formula & space group & system & method & remark & result & measured \\
\hline
NiSe & R-3m & - & HSE06 & - & calculated band gap 0.0 eV & - \\
AlBr2I & P-1 & - & HSE06+D3 & - & volume 41 Å³ per atom & - \\
Cd3Zn3SeTe5 & P3m1 & at 1 GPa & HSE06 & - & lowest optical phonon at the zone centre (negative if imaginary) 20.70 cm⁻¹ & - \\
Sr2CaSnTe3Se & Pm & - & PBEsol & - & static dielectric constant 19 & - \\
Ta & Im-3m & -1.5% biaxial strain in the (111) plane & PET-OMAD-S (machine-learned potential) & - & energy relative to the unstrained cell 3.160 meV/atom; mean in-plane stress, positive in tension -2.017 GPa & - \\
Ga2Al2N3P & Cmm2 & - & LDA & without LO-TO splitting & highest zone-center phonon frequency 609 cm⁻¹ & - \\
intermetallic MoPt2Ag & P4/mmm & - & LDA & - & density of states within about 0.2 eV of the Fermi level 0.550 states/eV per atom; mean Fermi velocity 5.502 10⁵ m/s & - \\
copper gallium aluminum oxide (Cu2GaAlO4) & P-3m1 & - & PBEsol & without LO-TO splitting & highest zone-center phonon frequency 775 cm⁻¹ & - \\
LaBiO2Br2 & P4mm & - & HSE06 & - & mean electron effective mass 0.30 electron masses & - \\
RuGe2 & C2/m & -0.5% uniaxial strain along [100] & HSE06 & doubtful & calculated smallest direct gap 0.551 eV & - \\
nickel selenide (NiSe2) & P-3m1 & +2.4% biaxial strain in the (0001) plane & vdW-DF-cx & without LO-TO splitting & highest zone-center phonon frequency 240 cm⁻¹ & - \\
intermetallic W3Ni2 & C2/m & - & r2SCAN & - & elastic Debye temperature 368.6 K & - \\
SrTa2O6 & C2/m & +2.4% shear strain between [100] and [010] & Hartree-Fock & - & calculated band gap 14.5 eV & unstrained SrTa2O6 (orthorhombic, Pnma): band gap 4.4 eV \\
cesium rubidium sodium sulfide (CsRbNa2S2) & P4mm & - & PET-MAD-S 1.6 (machine-learned potential) & - & elastic constant C44 10.63 GPa; Poisson's ratio (Hill average) 0.276; longitudinal speed of sound in a polycrystal 3.546 km/s; transverse speed of sound in a polycrystal 1.974 km/s; elastic Debye temperature 213.4 K & - \\
SrCuAgGeS3Se & P1 & at 4 GPa & HSE06 & doubtful: this method may have relaxed the cell to another structure than the given one & volume 21 Å³ per atom & - \\
intermetallic Nb5VSn2 & P-4m2 & - & PET-OMAD-S (machine-learned potential) & - & lowest optical phonon at the zone centre (negative if imaginary) 85.47 cm⁻¹ & - \\